First-principles data

Q: What does DD-RSH-CAM give for silver at the yttrium position (Ag_Y) in YAG (yttrium aluminium garnet)?
A: The shortest Ag–O bond length, q = +2 is 2.10 Å, the off-center displacement of Ag (charge state +2) is 0.41 Å, the shortest Ag–O bond length, q = +1 is 2.15 Å, the off-center displacement of Ag (charge state +1) is 0.28 Å, the shortest Ag–O bond length, q = 0 is 2.11 Å and the off-center displacement of Ag (charge state 0) is 0.32 Å.